Calculated properties

BaPtAl2 (Cmcm) by PET-OMAD-S (machine-learned potential) (remark: without LO-TO splitting) -> highest-frequency Γ mode without LO–TO splitting 336 1/cm
LaPdGeN (P4/nmm) by HISS -> calculated bandgap energy 0.0 eV